DFT results

CaMg6In2 in P4/mmm, no. 123; r2SCAN; hyperbolic bandwidth 0.00 eV; average interband contribution to Im(ε) in the 800–2500 nm range 53